Simulation summary

compound & space group & case & functional & remark & result \\
\hline
AlCl3 & C2/m & at 600 K & r2SCAN+rVV10 & - & lattice thermal conductivity within one 100 nm grain (a) 3.9 W/(m K); lattice thermal conductivity within one 100 nm grain (b) 3.9 W/(m K); lattice thermal conductivity within one 100 nm grain (c) 0.89 W/(m K) \\
SnAu$_{3}$P$_{7}$ & P2$_{1}$/m, #11 & conduction electrons & r2SCAN + spin-orbit coupling & The undoped crystal's own electrons and holes change the coefficient by 10 μV/K or more up to 10¹⁸ per cm³ at 300 K, up to 10¹⁹ at 600 K and up to 10²⁰ at 900 K, and the second set's often at heavier doping and lower temperature too. Those values hang on the gap, and on giving electrons and holes the same relaxation time. r2SCAN usually makes a gap too narrow. HSE06 gives these bands a gap of 0.47 eV & Seebeck coefficient at 600 K (doping 1e+18 per cm³) -38 μV/K; Seebeck coefficient at 600 K (doping 1e+19 per cm³) -108 μV/K; Seebeck coefficient at 600 K (doping 1e+20 per cm³) -121 μV/K; Seebeck coefficient at 600 K (doping 1e+21 per cm³) -62 μV/K \\
Na2Al(OH)4Cl & P4/nmm & - & r2SCAN meta-GGA & - & energy above hull 6 meV/atom; cohesive energy 4.13 eV/atom; density 2.08 g/cm³ \\
C3H4AgN3 & Pna21 & holes & r2SCAN + spin-orbit coupling & - & Seebeck coefficient at 300 K (doping 1e+18 per cm³) 722 μV/K; Seebeck coefficient at 300 K (doping 1e+19 per cm³) 524 μV/K; Seebeck coefficient at 300 K (doping 1e+20 per cm³) 325 μV/K; Seebeck coefficient at 300 K (doping 1e+21 per cm³) 123 μV/K \\